First-principles data

Formula & Space group & System & Functional & Remark & Result \\
\hline
hcp elemental iron & P6₃/mmc, #194 & strained +1.5% in shear between [0001] and [11̄00] & revTPSS & - & density of states within about 0.2 eV of the Fermi level 1.195 states/eV per atom; mean Fermi velocity 3.734 10⁵ m/s; energy relative to the unstrained cell 1.314 meV/atom; shear stress 2.860 GPa \\
TiAl₇ & P2/m, #10 & - & TPSS & doubtful & density of states within about 0.2 eV of the Fermi level 0.512 states/eV per atom \\
ZrAl2 & P6/mmm & -4.5% uniaxial strain along [1-100] & HSE06 & - & density of states within about 0.2 eV of the Fermi level 0.268 states/eV per atom; mean Fermi velocity 8.631 10⁵ m/s; uniaxial stress, positive in tension -7.365 GPa \\
PbAu₂ZnGa & P3m1, #156 & - & PBEsol & - & density of states within about 0.2 eV of the Fermi level 0.410 states/eV per atom \\
Tl₃BiTe₄ & I4/mmm, #139 & - & HSEsol & - & density of states within about 0.2 eV of the Fermi level 0.470 states/eV per atom \\
Hf₂InN & P6₃/mmc, #194 & +2% (112̄0) biaxial strain & r²SCAN & - & density of states within about 0.2 eV of the Fermi level 0.355 states/eV per atom; energy relative to the unstrained cell 13.02 meV/atom; mean in-plane stress, positive in tension 5.957 GPa \\
Pt₂B & P6₃/mmc, #194 & - & AM05 & - & density of states within about 0.2 eV of the Fermi level 0.574 states/eV per atom \\
Heusler YPd₂Sn & - & at 10 GPa & SOGGA & - & density of states within about 0.2 eV of the Fermi level 0.492 states/eV per atom; mean Fermi velocity 4.945 10⁵ m/s \\